When a two-dimensional structure of ordered W₀.₅Mo₀.₅TeSe is calculated with PET-MAD-S 1.6 (machine-learned potential), the mixing energy relative to isostructural WMoTe₄ and WMoSe₄ sheets is 13.77 meV atom⁻¹.

We ran optB88-vdW on a two-dimensional structure of ordered W₀.₅Mo₀.₅Te₀.₅Se₁.₅ and found that its mixing energy relative to isostructural WMoTe₄ and WMoSe₄ sheets is -24.05 meV atom⁻¹.

When a two-dimensional structure of ordered W₀.₅Mo₀.₅Te₀.₇₅Se₁.₂₅ is calculated with DFT (PBE) (remark: doubtful: it includes the strain energy of another functional's geometry), the mixing energy relative to isostructural WMoTe₄ and WMoSe₄ sheets is -26.35 meV atom⁻¹.